DFT results

When a two-dimensional crystal of GaSe (isotropic in-plane strain of -0.8%) is calculated with HSE06@PBE, the calculated energy band gap is 3.2 eV. We ran r2SCAN+D3(BJ) on GaAlNP in P3m1 and found that its calculated energy band gap is 0.0 eV. When Zr₆FeTe₂ in P6̄2m (biaxially strained by +1.5% in the (0001) plane) is calculated with DFT-PBEsol, the calculated energy band gap is 0.0 eV. We ran DFT (r2SCAN) on ordered Si₀.₅Ge₀.₂₅Sn₀.₂₅ in P4̄m2 and found that its calculated energy band gap is 0.4 eV. We ran rev-vdW-DF2 on Cd8S3Se3Te2 in P4mm and found that its calculated energy band gap is 0.0 eV. We ran PBE0@PBE on MgZnHgTe₃ in Imm2 (biaxially strained by +2% in the (001) plane) and found that its calculated energy band gap is 2.0 eV. Measurements on SiO2 (quartz, P3121) find a band gap of 9.0 eV (approximate). We ran HSE06@PBE on SiO₂ in I4₁/amd and found that its calculated energy band gap is 8.0 eV. Experimentally, Si3N4 (amorphous) at ambient pressure has a band gap of 5.0 eV (298 K). When β-Si₃N₄ (at 5 GPa) is calculated with DFT-PBEsol, the calculated energy band gap is 4.2 eV. When PbCdS₂ in P3m1 (fixed PbCdSe₂ cell) is calculated with hybrid DFT (HSE06), the calculated energy band gap is 2.0 eV. Experiment gives BaTiO3 (P4mm) a band gap of 3.25 eV. We ran PBE0 on rhombohedral BaTiO₃ in R3m and found that its calculated energy band gap is 4.7 eV. We ran PBE0@PBE on ordered AlP₀.₅As₀.₅ in R3m (biaxially strained by +1% in the (0001) plane) and found that its calculated energy band gap is 2.8 eV. When Ni3Cu3Sn2 in Pm (+2% uniaxial strain along [100], other dimensions held) is calculated with DFT-PBEsol, the calculated energy band gap is 0.0 eV. When PbHgSe2 in P3m1 is calculated with RPBE, the calculated energy band gap is 0.5 eV. We ran DFT-PBEsol on Ga₄NPSb₂ in R3m and found that its calculated energy band gap is 0.0 eV. We ran PBE0@PBE on Rb₂SBr₃I₃ in R3m (applied [0001]–[11̄00] shear of +1.5%) and found that its calculated energy band gap is 2.2 eV. When CuSbF₂Br₂ in Pmn2₁ is calculated with PBEsol+D3(BJ), the calculated energy band gap is 0.9 eV.